DFT results

Formula & Case & Functional & Remark & W 4f binding-energy shift in the initial-state approximation with respect to the mean peak position in the electrode interior [eV] \\
\hline
amorphous SiO$_2$ sandwiched between W(110) electrodes with 1.8 additional O atoms/nm² & model's only W atom bonded to ten W and two Si in the electrode in a stack & PBEsol on r2SCAN geometries & atoms' shifts narrowly missed their lab check; one small model of the interface; the stack has a lower, rebuilt form & -0.53 \\